DFT results

Task: estimate the r2SCAN result for Zn(Cu) (site 2 of 4) in intermetallic PdCu4 (P42/m) (1-in-32 replacement).
Answer: energy of substitution -0.66 eV

Task: estimate the LDA result for Pb(Ga) (site 2 of 3) in Ga3In3S2Te4 (Cm) (1-in-9 replacement).
Answer: energy of substitution 0.77 eV

Task: estimate the HSE06+D3(BJ) result for S substituting for Se (site 3 of 4) in TaMo3Se8 (Pmm2) (1 in 16) (remark: doubtful: the cells may differ in a second way, such as a distortion that only some of them made, so their differences needn't come from the stated change).
Answer: energy of substitution -0.51 eV

Q: What does rev-vdW-DF2 give for As(Nb) in potassium niobate (Pm) (1-in-8 replacement) (remark: doubtful: it includes the strain energy of another functional's geometry)?
A: The energy of substitution is 6.18 eV.

Task: estimate the PBEsol result for Ir substituting for Pt in MgLaPt (P4/nmm) (1 in 8).
Answer: energy of substitution 0.73 eV

Q: What does r2SCAN give for H substituting for O (next to 2 Sc and 1 Ta) in wolframite-type ScTaO4 (P2/c) (1 in 16)?
A: The energy of substitution is 5.98 eV.

Q: What does r2SCAN give for Ag(Pd) in palladium ditelluride (P-3m1) (1-in-9 replacement)?
A: The energy of substitution is 1.16 eV.

Q: What does r2SCAN+rVV10 give for Cd substituting for Lu in LuCuPbSe3 (Cmcm) (1 in 6) (remark: doubtful: it includes the strain energy of another functional's geometry)?
A: The energy of substitution is 4.50 eV.

Q: What does HSE06 give for Ga(Sn) in intermetallic SrMgAlSn2 (I-4m2) (1-in-10 replacement)?
A: The energy of substitution is -0.02 eV.

Q: What does PBEsol give for a vanadium substitutional on W in ordered Rb1.5Na0.5WO4 (P-3m1) (1-in-6 replacement) (remark: doubtful: two programs disagree under PBEsol)?
A: The energy of substitution is 1.73 eV.

Task: estimate the HSE06 result for Ir(Co) (8-fold site) in intermetallic Co3Cu2Al8 (Cmmm) (1-in-6 replacement).
Answer: energy of substitution -1.86 eV

Task: estimate the r2SCAN+rVV10 result for Co(Pd) in Heusler SnPd2Ti (Fm-3m) (1-in-16 replacement).
Answer: energy of substitution 0.93 eV